At the a mean-field microkinetic model on optB88-vdW//rev-vdW-DF2 (worse than guessing on published processes) level, thermal ALD of Ru on Ru(0001) from Ru(CH2CHCHCH2)(PhEt), then (CH3)2NNH2 (doses: 10 Pa for 2 s then 100 Pa for 10 s, with 5 s purges, PhEt: ethylbenzene) (remark: this model missed its lab check; the precursor already loosens a ligand as it lands; the model has no sink for the precursor's carbon, so any that stays limits growth; self-limited growth, with solid C favoured) shows a net Ru growth per cycle (400 °C) of 0.67 atoms/nm².